Calculated properties

We ran r²SCAN on a Ga atom (bonded to 4 O; to 5 O without the defect; 2.35 Å from the defect) at an O vacancy holding one H (charge +1; as H on metal; the missing O was bonded to 2 In and 2 Ga; nearest metals Ga at 1.8 Å, In at 2.1 Å, Ga at 2.3 Å, In at 2.5 Å and In at 3.6 Å) in amorphous InGaZnO4 (cooled at 270 K/ps) (remark: not checked against measurements; a learned potential made the glass; without the cell's charged background, about 0.2 eV higher per unit of positive charge; with the core hole its sign may differ) and found that its Ga 1s BE shift (initial state only) vs. mean Ga BE of the defect-free film is 0.63 eV and its Ga 1s binding energy shift without final-state effects, relative to the same atom in the absence of the defect is 0.34 eV.